{"formula": "monolayer WSe₂ capped with amorphous HfO₂", "case": "O atom (bonded to 2 Hf at 1.93 to 1.99 Å with an angle of 109°; 0.0 Å from the defect's centre; 1.5 Å into the amorphous HfO2 from the interface) at an O dangling bond (backed by two Hf) (charge -1; 1.5 Å into the amorphous HfO2 from the interface) in a stack", "xc": "r2SCAN ΔSCF on HSE06+D3(BJ) geometries", "remark": "atoms' shifts narrowly missed their lab check; one small model of the interface", "core-level O 1s binding-energy shift (relative to the same atom without the defect) [eV]": -2.58}
{"formula": "In-Ga-Zn oxide (amorphous, 1:4:1 metal atomic ratio)", "case": "O atom (of a hydroxyl; neighbours Ga at 1.86 Å (which has 4 O), In at 2.11 Å (5 O); H at 0.994 Å; 0.99 Å from the defect) at interstitial H (charge -1; as a hydroxyl; nearest metals Ga at 2.4 Å, In at 2.4 Å, Ga at 2.6 Å, Ga at 2.7 Å and Ga at 3.3 Å)", "xc": "HSE06 ΔSCF on r2SCAN geometries", "remark": "a learned potential made the glass; metals trap two of the electrons, and in HSE06 such forms are almost never as stable as charge +1; includes a lasting rearrangement of the glass; without the cell's charged background, about 0.2 eV higher per unit of positive charge", "core-level O 1s binding-energy shift (relative to its element's mean in the defect-free film) [eV]": 1.41}
{"formula": "a-HfO₂ on a-SiO₂", "case": "O atom (bonded to 2 Si at 1.57 Å with an angle of 174°; 6.0 Å into the amorphous SiO2 from the interface) in a stack", "xc": "HSE06 ΔSCF", "remark": "atoms' shifts narrowly missed their lab check; one small model of the interface; includes this model's interface dipole", "core-level O 1s binding-energy shift (relative to the mean line inside the amorphous HfO2) [eV]": 1.60}
{"formula": "low-density a-InGaZnO₄ (ρ = 4.75 g/cm³)", "case": "O atom (neighbours Ga at 1.81 Å (which has 4 O), Zn at 1.86 Å (3 O), Ga at 1.99 Å (3 O); 2.67 Å from the defect) at an O vacancy holding two H (charge 0; as two H on metals; the missing O was bonded to 1 Ga and 2 Zn; nearest metals Ga at 1.8 Å, Zn at 2.0 Å, Zn at 2.8 Å, In at 2.9 Å and Ga at 3.7 Å)", "xc": "HSE06 ΔSCF on r2SCAN geometries", "remark": "not checked against measurements; a learned potential made the glass", "core-level O 1s binding-energy shift (relative to its element's mean in the defect-free film) [eV]": 0.63}
{"formula": "TiN(001)/m-HfO₂(010)/TiN(001) stack with 3.7 extra O atoms per nm²", "case": "O atom (bonded to 1 Ti at 1.96 Å and 2 Hf at 2.02 to 2.04 Å; 0.1 Å from the defect's centre; 1.9 Å into the monoclinic HfO2(010) from the electrode's outer plane) at an O vacancy (2.0 Å into the monoclinic HfO2(010) from the electrode's outer plane) in a stack", "xc": "LAK ΔSCF on r2SCAN geometries", "remark": "atoms' shifts narrowly missed their lab check; one small model of the interface; includes a wider rearrangement of the stack; atoms move off their sites; the defect has rebonded away from its first site; the shift's zero is unsure by a few tenths of an eV", "core-level O 1s binding-energy shift (relative to the mean line 3 to 5.5 Å from the metal in the monoclinic HfO2(010) without the defect) [eV]": -0.23}
{"formula": "amorphous ternary oxide containing indium and zinc in a mole ratio of 1 to 3", "case": "O atom (neighbours Zn at 2.02 Å (which has 3 O), Zn at 2.10 Å (4 O), Zn at 2.11 Å (5 O), In at 2.17 Å (5 O); 2.53 Å from the defect) at an O vacancy holding two H (charge 0; as two H on metals; the missing O was bonded to 1 In and 3 Zn; nearest metals Zn at 2.1 Å, Zn at 2.1 Å, Zn at 2.3 Å, In at 2.3 Å and Zn at 3.2 Å)", "xc": "r2SCAN ΔSCF", "remark": "not checked against measurements; a learned potential made the glass", "core-level O 1s binding-energy shift (relative to its element's mean in the defect-free film) [eV]": -0.41}
{"formula": "amorphous In-Zn oxide (In:Zn = 1:1)", "case": "O atom (neighbours Zn at 2.04 Å (which has 5 O), In at 2.06 Å (5 O), Zn at 2.15 Å (5 O), In at 2.21 Å (5 O); 2.55 Å from the defect) at interstitial H (charge -1; as H on metal; nearest metals In at 1.8 Å, Zn at 1.9 Å, In at 2.5 Å, In at 2.8 Å and Zn at 2.8 Å)", "xc": "HSE06 ΔSCF on r2SCAN geometries", "remark": "not checked against measurements; a learned potential made the glass; usually not the lowest form at this charge; without the cell's charged background, about 0.2 eV higher per unit of positive charge", "core-level O 1s binding-energy shift (relative to its element's mean in the defect-free film) [eV]": -1.12}
{"formula": "monolayer MoS₂ capped with amorphous HfO₂", "case": "O atom (bonded to 2 Hf at 1.89 to 2.07 Å with an angle of 144°; 0.0 Å from the defect's centre; 2.0 Å into the amorphous HfO2 from the interface) at an O dangling bond (backed by one Hf) (charge -1; 2.0 Å into the amorphous HfO2 from the interface) in a stack", "xc": "r2SCAN ΔSCF on HSE06+D3(BJ) geometries", "remark": "atoms' shifts narrowly missed their lab check; one small model of the interface", "core-level O 1s binding-energy shift (relative to the same atom without the defect) [eV]": -1.53}
{"formula": "bare Al(111)", "case": "O atom (bonded to 3 Al of the surface) of adsorbed atomic O, coverage 0.91 per nm²", "xc": "r2SCAN ΔSCF on r2SCAN+rVV10 geometries", "remark": "not checked against measurements", "core-level O 1s binding-energy shift (relative to O bonded to 2 H in gaseous H2O, after adding the adsorbate-free surface's work function) [eV]": -4.93, "initial-state part of the O 1s shift (relative to O bonded to 2 H in gaseous H2O, after adding the adsorbate-free surface's work function) [eV]": 0.29, "final-state (screening) part of the O 1s shift (relative to O bonded to 2 H in gaseous H2O, after adding the adsorbate-free surface's work function) [eV]": -5.22}
{"formula": "hydroxylated (0001) slab of hexagonal La₂O₃ (OH coverage: 10.0 nm⁻²)", "case": "O atom (in ClMoO2; bonded to Mo) of the adsorbed product of the step O-H* + MoO2Cl2 → O-MoO2Cl* + HCl, coverage 0.83 per nm²", "xc": "PBEsol ΔSCF on r2SCAN+rVV10 geometries", "remark": "not checked against measurements; one of several forms of this termination; the surface is metastable, as it has a lower form; the product may have lower forms; a little less sure, as it converged slowly", "core-level O 1s binding-energy shift (relative to O bonded to Mo in gaseous MoO2Cl2) [eV]": -3.88}
{"formula": "clean Mo(110)", "case": "O atom (bonded to H and C, and to Mo of the surface) of intact adsorbed EtCOOH, coverage 0.89 per nm²", "xc": "r2SCAN ΔSCF on r2SCAN+rVV10 geometries", "remark": "not checked against measurements", "core-level O 1s binding-energy shift (relative to O bonded to H and C in gaseous EtCOOH, after adding the adsorbate-free surface's work function) [eV]": -1.90, "initial-state part of the O 1s shift (relative to O bonded to H and C in gaseous EtCOOH, after adding the adsorbate-free surface's work function) [eV]": 1.30, "final-state (screening) part of the O 1s shift (relative to O bonded to H and C in gaseous EtCOOH, after adding the adsorbate-free surface's work function) [eV]": -3.20}
{"formula": "In-Ga-Zn oxide (amorphous, 3:1:1 metal atomic ratio)", "case": "O atom (neighbours Ga at 1.86 Å (which has 4 O), In at 2.09 Å (5 O), In at 2.17 Å (6 O), In at 2.60 Å (6 O)), defect-free, quenched sample 3", "xc": "r2SCAN ΔSCF", "remark": "not checked against measurements; a learned potential made the glass", "core-level O 1s binding-energy shift (relative to its element's mean in the defect-free film) [eV]": 0.09}
{"formula": "ordered Hf₀.₅Zr₀.₅O₂", "sg": "Pc, No. 7", "case": "nearest-neighbor V_O–N_O pair, polar orthorhombic phase, Hf and Zr in alternate (001) planes, charge +3, on the O site with 2 Hf at 2.04 to 2.14 Å and 1 Zr at 2.17 Å and the O site with 2 Zr at 2.03 to 2.16 Å and 1 Hf at 2.13 Å, atom: O with 1 N at 1.51 Å, 1 Hf at 2.15 Å and 2 Zr at 2.18 to 2.23 Å, 1.5 Å from the defect", "xc": "r2SCAN ΔSCF", "remark": "such values missed their lab check", "core-level O 1s binding-energy shift (relative to the same site in the perfect crystal) [eV]": 2.68, "core-level O 1s binding-energy shift (relative to the mean over O's sites in the perfect crystal) [eV]": 2.46, "initial-state part of the O 1s shift (relative to the same site in the perfect crystal) [eV]": 2.68, "final-state (screening) part of the O 1s shift (relative to the same site in the perfect crystal) [eV]": 0.00}
{"formula": "monoclinic HfO₂", "case": "point defect Bi_Hf, charge -1, atom: O with 3 Hf at 2.11 to 2.20 Å and 1 Bi at 2.43 Å, 2.4 Å from the defect", "xc": "PBEsol ΔSCF on r2SCAN geometries", "remark": "such values missed their lab check", "core-level O 1s binding-energy shift (relative to the same site in the perfect crystal) [eV]": -0.58, "core-level O 1s binding-energy shift (relative to the mean over O's sites in the perfect crystal) [eV]": -0.34}
{"formula": "monoclinic ZrO₂", "sg": "P2₁/c, No. 14", "case": "nearest-neighbor V_O–Cl_O pair, charge +3, on the O site with 3 Zr at 2.05 to 2.16 Å, atom: O with 4 Zr at 2.03 to 2.33 Å, 3.0 Å from the defect", "xc": "PBEsol ΔSCF on r2SCAN geometries", "remark": "such values missed their lab check", "core-level O 1s binding-energy shift (relative to the same site in the perfect crystal) [eV]": 0.91, "core-level O 1s binding-energy shift (relative to the mean over O's sites in the perfect crystal) [eV]": 1.13}
{"formula": "amorphous In2O3", "case": "O atom (neighbours In at 2.08 Å (which has 5 O), In at 2.12 Å (6 O), In at 2.14 Å (6 O)), defect-free, quenched sample 2", "xc": "r2SCAN ΔSCF", "remark": "not checked against measurements; a learned potential made the glass", "core-level O 1s binding-energy shift (relative to its element's mean in the defect-free film) [eV]": -0.04}
{"formula": "In-Ga-Zn oxide (amorphous, 1:3:2 metal atomic ratio)", "case": "O atom (neighbours Ga at 1.82 Å (which has 4 O), Zn at 1.96 Å (5 O), Ga at 2.01 Å (5 O), Zn at 2.28 Å (4 O); 3.37 Å from the defect) at interstitial H (charge -1; as H on metal; nearest metals In at 1.8 Å, Zn at 2.2 Å, Zn at 2.9 Å, Zn at 2.9 Å and Ga at 3.1 Å)", "xc": "HSE06 ΔSCF on r2SCAN geometries", "remark": "not checked against measurements; a learned potential made the glass; usually not the lowest form at this charge; includes a lasting rearrangement of the glass; without the cell's charged background, about 0.2 eV higher per unit of positive charge", "core-level O 1s binding-energy shift (relative to its element's mean in the defect-free film) [eV]": 0.33}
{"formula": "tetragonal rutile SnO₂", "case": "point defect Nb_Sn, charge +1, atom: O with 1 Nb at 1.99 Å and 2 Sn at 2.11 to 2.12 Å, 2.0 Å from the defect", "xc": "r2SCAN ΔSCF", "remark": "such values missed their lab check", "core-level O 1s binding-energy shift (relative to the perfect crystal) [eV]": 0.45, "initial-state part of the O 1s shift (relative to the perfect crystal) [eV]": 0.68, "final-state (screening) part of the O 1s shift (relative to the perfect crystal) [eV]": -0.23}
{"formula": "bare C54-TiSi2(001)", "case": "O atom (bonded to C and Al, and to Ti of the surface) of intact adsorbed AlMe2(OiPr), coverage 0.64 per nm²", "xc": "RPBE ΔSCF on r2SCAN+rVV10 geometries", "remark": "not checked against measurements; the thin slab distorts; the surface is metastable, as it has a lower form; a bond of the surface opens", "core-level O 1s binding-energy shift (relative to O bonded to C and Al in gaseous AlMe2(OiPr), after adding the adsorbate-free surface's work function) [eV]": -1.26}
{"formula": "amorphous Ga₂O₃ (a-Ga₂O₃)", "case": "O atom (of a hydroxyl; neighbours Ga at 1.89 Å (which has 5 O), Ga at 1.96 Å (5 O); H at 0.980 Å; 0.98 Å from the defect) at interstitial H (charge -1; as a hydroxyl; nearest metals Ga at 2.4 Å, Ga at 2.4 Å, Ga at 2.5 Å, Ga at 2.8 Å and Ga at 3.2 Å)", "xc": "HSE06 ΔSCF on r2SCAN geometries", "remark": "a learned potential made the glass; metals trap two of the electrons, and in HSE06 such forms are almost never as stable as charge +1; includes a lasting rearrangement of the glass; without the cell's charged background, about 0.2 eV higher per unit of positive charge", "core-level O 1s binding-energy shift (relative to its element's mean in the defect-free film) [eV]": 0.84}
{"formula": "amorphous In-Ga-Zn oxide (In:Ga:Zn = 2:1:2)", "case": "O atom (of a hydroxyl; neighbours Zn at 1.92 Å (which has 4 O), In at 2.18 Å (5 O); H at 0.990 Å; 0.99 Å from the defect) at interstitial H (charge +1; as a hydroxyl; nearest metals Zn at 2.4 Å, In at 2.5 Å, Ga at 2.5 Å, Ga at 2.5 Å and Zn at 2.6 Å)", "xc": "LAK ΔSCF on r2SCAN geometries", "remark": "a learned potential made the glass; without the cell's charged background, about 0.2 eV higher per unit of positive charge", "core-level O 1s binding-energy shift (relative to its element's mean in the defect-free film) [eV]": 1.71}
{"formula": "amorphous ternary oxide containing gallium and zinc in a mole ratio of 5 to 1", "case": "O atom (neighbours Ga at 1.81 Å (which has 4 O), Ga at 1.85 Å (4 O), Zn at 1.99 Å (4 O)), defect-free, quenched sample 2", "xc": "HSE06 ΔSCF on r2SCAN geometries", "remark": "not checked against measurements; a learned potential made the glass", "core-level O 1s binding-energy shift (relative to its element's mean in the defect-free film) [eV]": 0.17}
{"formula": "In-Ga-Zn oxide (amorphous, 10:1:1 metal atomic ratio)", "case": "O atom (neighbours Zn at 2.02 Å (which has 5 O), In at 2.12 Å (5 O), In at 2.19 Å (6 O), In at 2.23 Å (6 O); 2.54 Å from the defect) at an O vacancy (charge 0; the missing O was bonded to 4 In; nearest metals In at 1.7 Å, In at 2.3 Å, In at 2.6 Å, In at 2.7 Å and Ga at 3.4 Å)", "xc": "LAK ΔSCF on r2SCAN geometries", "remark": "not checked against measurements; a learned potential made the glass; it may ionize in a larger cell", "core-level O 1s binding-energy shift (relative to its element's mean in the defect-free film) [eV]": -0.39}
{"formula": "non-crystalline Al₂O₃ on the (2̄01) plane of beta-phase Ga₂O₃", "case": "O atom (bonded to 3 Al at 1.74 to 1.93 Å; 2.8 Å from the defect's centre; 3.5 Å into the amorphous Al2O3 from the interface) at an O vacancy (charge 0; 5.4 Å into the amorphous Al2O3 from the interface) in a stack", "xc": "HSE06 ΔSCF", "remark": "atoms' shifts narrowly missed their lab check; one small model of the interface; the glass has partly ordered; includes this model's interface dipole", "core-level O 1s binding-energy shift (relative to the mean line inside the β-Ga2O3 without the defect) [eV]": -0.34}